Within r²SCAN, Y$_{3}$Rh$_{2}$Si$_{3}$ (space group Cmcm, No. 63) is found to have a lightness (L*) of 72, a CIELAB a* of 1, a CIELAB b* (+ yellow, − blue) of 3 and a chroma in the CIE L*a*b* colour space of 3.
Ca3Ni2Ga3 (space group Cmcm) was studied in r²SCAN, where its lightness (L*) equals 81, its CIELAB a* equals -1, its CIELAB b* (+ yellow, − blue) equals 5 and its chroma in the CIE L*a*b* colour space equals 5.
ScNb$_{2}$Si$_{2}$ (space group P4/mbm, No. 127) was studied in r²SCAN, where its lightness (L*) equals 77, its CIELAB a* equals -1, its CIELAB b* (+ yellow, − blue) equals 1 and its chroma in the CIE L*a*b* colour space equals 1.
Y$_{6}$SnSe$_{2}$S$_{3}$ (space group C2/m, No. 12) was studied in r²SCAN, where its lightness (L*) equals 65, its CIELAB a* equals 5, its CIELAB b* (+ yellow, − blue) equals 4 and its chroma in the CIE L*a*b* colour space equals 6.
Within r²SCAN, Sc3In2 (space group R-3m) is found to have a lightness (L*) of 75, a CIELAB a* of -1, a CIELAB b* (+ yellow, − blue) of -2 and a chroma in the CIE L*a*b* colour space of 2.
Within r²SCAN, TaAuAl (space group I4mm, No. 107) is found to have a lightness (L*) of 78, a CIELAB a* of 1, a CIELAB b* (+ yellow, − blue) of 2 and a chroma in the CIE L*a*b* colour space of 3.
Within r²SCAN, NbH (space group Cccm, No. 66) is found to have a lightness (L*) of 78, a CIELAB a* of 0.00, a CIELAB b* (+ yellow, − blue) of 3 and a chroma in the CIE L*a*b* colour space of 3.
Fe2Rh4ZnGa (space group P4/mmm) was studied in r²SCAN, where its lightness (L*) equals 81, its CIELAB a* equals 0.00, its CIELAB b* (+ yellow, − blue) equals -2 and its chroma in the CIE L*a*b* colour space equals 2.
Within r²SCAN, La$_{4}$MgCo (space group F-43m, No. 216) is found to have a lightness (L*) of 85, a CIELAB a* of -1, a CIELAB b* (+ yellow, − blue) of 6 and a chroma in the CIE L*a*b* colour space of 7.
SrLa2Ir (space group R-3m) was studied in r²SCAN, where its lightness (L*) equals 71, its CIELAB a* equals 12, its CIELAB b* (+ yellow, − blue) equals 16 and its chroma in the CIE L*a*b* colour space equals 20.
TaNb3Ru4 (space group P4/mmm) was studied in r²SCAN, where its lightness (L*) equals 79, its CIELAB a* equals 2, its CIELAB b* (+ yellow, − blue) equals -5 and its chroma in the CIE L*a*b* colour space equals 5.
Within r²SCAN, Ti$_{3}$RhGa$_{2}$ (space group P4/mmm, No. 123) is found to have a lightness (L*) of 77, a CIELAB a* of 2, a CIELAB b* (+ yellow, − blue) of 2 and a chroma in the CIE L*a*b* colour space of 2.
Within r²SCAN, Y$_{3}$Mg$_{3}$RhGa$_{2}$ (space group P-62m, No. 189) is found to have a lightness (L*) of 82, a CIELAB a* of -11, a CIELAB b* (+ yellow, − blue) of 13 and a chroma in the CIE L*a*b* colour space of 17.
Within r²SCAN, Ca$_{2}$AlSi (space group Amm2, No. 38) is found to have a lightness (L*) of 73, a CIELAB a* of 6, a CIELAB b* (+ yellow, − blue) of 4 and a chroma in the CIE L*a*b* colour space of 7.
Within r²SCAN, VWMo (space group Amm2, No. 38) is found to have a lightness (L*) of 80, a CIELAB a* of 0.00, a CIELAB b* (+ yellow, − blue) of 1 and a chroma in the CIE L*a*b* colour space of 1.
Within r²SCAN, MgZrCo$_{2}$ (space group P4/mmm, No. 123) is found to have a lightness (L*) of 79, a CIELAB a* of -2, a CIELAB b* (+ yellow, − blue) of 5 and a chroma in the CIE L*a*b* colour space of 5.
Y$_{2}$Cu$_{5}$Zn$_{5}$ (space group Pmmm, No. 47) was studied in r²SCAN, where its lightness (L*) equals 84, its CIELAB a* equals 3, its CIELAB b* (+ yellow, − blue) equals 26 and its chroma in the CIE L*a*b* colour space equals 26.
Within r²SCAN, FeNiAu$_{2}$ (space group P4mm, No. 99) is found to have a lightness (L*) of 83, a CIELAB a* of -3, a CIELAB b* (+ yellow, − blue) of 4 and a chroma in the CIE L*a*b* colour space of 5.
Fe$_{4}$Ni (space group Fmmm, No. 69) was studied in r²SCAN, where its lightness (L*) equals 79, its CIELAB a* equals 0.00, its CIELAB b* (+ yellow, − blue) equals 2 and its chroma in the CIE L*a*b* colour space equals 2.
ScZr2Cu2 (space group P4/mbm) was studied in r²SCAN, where its lightness (L*) equals 76, its CIELAB a* equals 0.00, its CIELAB b* (+ yellow, − blue) equals 13 and its chroma in the CIE L*a*b* colour space equals 13.
Pd12Ga3Sn (space group P4/mmm) was studied in r²SCAN, where its lightness (L*) equals 85, its CIELAB a* equals 0.00, its CIELAB b* (+ yellow, − blue) equals 2 and its chroma in the CIE L*a*b* colour space equals 2.
Sr$_{4}$IrGa$_{3}$ (space group Pmm2, No. 25) was studied in r²SCAN, where its lightness (L*) equals 74, its CIELAB a* equals -3, its CIELAB b* (+ yellow, − blue) equals 1 and its chroma in the CIE L*a*b* colour space equals 3.
Within r²SCAN, YScPtAg (space group P4mm) is found to have a lightness (L*) of 74, a CIELAB a* of 1, a CIELAB b* (+ yellow, − blue) of 23 and a chroma in the CIE L*a*b* colour space of 23.
Within r²SCAN, Mg6Rh5Ga (space group Immm) is found to have a lightness (L*) of 85, a CIELAB a* of -2, a CIELAB b* (+ yellow, − blue) of 9 and a chroma in the CIE L*a*b* colour space of 9.